r2SCAN on HSE06 geometries gives H at an interstitial site neighboring a N substitutional on C in 4H-carborundum (4H polytype, charge +1, spin 1/2, on the quasi-cubic site of C, about Cs symmetry, nucleus: C with 4 Si at 1.89 to 1.90 Å and 1 H at 2.06 Å, 2.06 Å from the atom with the most spin, mean of 2 alike) (remark: this charge is never the stable one; in a test radical the isotropic part was over 25% off the all-electron value) an isotropic HFCC for ¹³C of 29.7 MHz and an anisotropic ¹³C HFC A_aniso (A∥ = A_iso + 2A_aniso) of 6.51 MHz.